According to PBEsol+DMFT, tetragonal MnCuGdGe2 (No. 119) (ε_biax = -3.6% in the (100) plane) has a maximum long-time d-shell magnetic moment in the paramagnetic phase of 2.743 Bohr magnetons and a largest equal-time local magnetic moment of any d shell of 3.079 Bohr magnetons. According to PBEsol+DMFT, hexagonal Co3HoB2 (No. 191) has a maximum long-time d-shell magnetic moment in the paramagnetic phase of 0.121 Bohr magnetons, a largest equal-time local magnetic moment of any d shell of 1.417 Bohr magnetons and a mass enhancement factor of 1.305.